First-principles data

Compound, Symmetry, Theory, Change in DFT band gap on transformation to the ZrBeSi-type structure [eV], Volume difference of the ZrBeSi-type polymorph relative to the original structure [%]
ZrNF, F-43m, the relaxation of a second structure type (r²SCAN), -2.67, -11.6
half-Heusler ScPdBi, -, the relaxation of a second structure type (r²SCAN), -0.25, -7.5
ScNiAs, F-43m, the relaxation of a second structure type (r²SCAN), -0.58, -1.6